DFT results

shirokshinite (K0.5Na0.5MgSi2O5F), [100] axis strained uniaxially by -3% by r2SCAN meta-GGA => wavenumber of the lowest-lying optical phonon at the Brillouin zone centre (negative if imaginary) 78.89 1/cm, average high-frequency dielectric constant 2.371, long-wavelength refractive index n∞ averaged over polarisation directions 1.540
Ag4Cl3Br (Pm-3m) by r2SCAN meta-GGA => Γ-point frequency of the computational cell's topmost phonon branch 169.6 1/cm